Calculated properties

| crystal | case | theory | remark | result |
|---|---|---|---|---|
| free-standing (-111) slab of monoclinic (P21/c) HfO2 with 6 cation layers | bare, doped with 2 N for O and 1 O vacancy per 44 Å² cell, dopants in the outermost cation layer | PBEsol on r2SCAN+rVV10 geometries | not checked against measurements | solution energy with NH3 consumed and H2O released 2.521 eV per N; doping-induced change in the vacuum level difference (dopant-side surface minus opposite surface) -0.35 eV |
| free-standing (-111) slab of monoclinic (P21/c) Hf0.5Zr0.5O2 with 6 cation layers | Hf and Zr in alternate planes, bare, doped with 2 N for O and 1 O vacancy per 44 Å² cell, dopants in the middle layers | r2SCAN+rVV10 | not checked against measurements | solution energy with NH3 consumed and H2O released 3.319 eV per N; absolute change on doping in the vacuum-level difference between the two faces 0.28 eV |